Simulation summary

With r2SCAN+rVV10, we obtain for the reaction Zn-O + NH3 → Zn-NH2 + H-O of one molecule with one Zn-O bond in amorphous InGaZnO4 (at one 1.97 Å bond picked as typical, with the attacked Zn bonded to 5 O, and the leaving O to 1 Ga, 1 Zn and 1 In at angles of 99° and 126° to the bond, with the molecule beside it, before it reacts) (remark: a learned potential made the glass; other bonds change too) a Zn···O separation of the attacked centre and the leaving atom of 1.94 Å, a Zn···N separation of the attacked centre and the guest molecule's N of 3.00 Å, a N(molecule)–H(transferred) distance of 1.03 Å and a leaving O–transferred H separation of 2.81 Å.